Computed values

(001) Ag₃Au surface in Pmmn, No. 59, film 14.9 angstroms in thickness | DFT-PBE (remark: doubtful: it includes the strain energy of another functional's geometry) | surface energy σ 0.95 J/m^2
(112̄0) MnTe surface in P6₃/mmc, No. 194, film 6.3 angstroms in thickness | PET-OMat-S (machine-learned potential) (remark: not the ground state) | surface energy σ 0.48 J/m^2
orthorhombic PtSi in Pnma, (001) surface, 9.0 Å film | DFT-PBEsol (remark: doubtful: it includes the strain energy of another functional's geometry) | surface energy σ 1.74 J/m^2
(112̄0) K₂PtSi₂ surface in P3̄m1, No. 164, film 5.7 angstroms in thickness | DFT-r2SCAN (remark: doubtful: the cells may differ in a second way, such as a distortion that only some of them made, so their differences needn't come from the stated change) | surface energy σ 0.20 J/m^2
(001) rock-salt ClK surface, film 12.5 angstroms in thickness | WC (remark: doubtful: it includes the strain energy of another functional's geometry) | surface energy σ 0.11 J/m^2 [lab value: surface energy 0.11 J/m² ((001) face, extrapolated to 0 K, cleavage or contact angle)]
(101̄1) Li₂N₂Sn surface in P3̄m1, No. 164, film 5.1 angstroms in thickness | DFT-PBEsol (remark: doubtful: it includes the strain energy of another functional's geometry) | surface energy σ 0.86 J/m^2
CrMnTe2 in P4/mmm, (110) surface, 5.7 Å film | DFT (LDA) (remark: doubtful: it includes the strain energy of another functional's geometry) | surface energy σ 0.51 J/m^2
(110) B2 RuTi surface, film 17.2 angstroms in thickness | PET-OMAD-S (machine-learned potential) | surface energy σ 2.61 J/m^2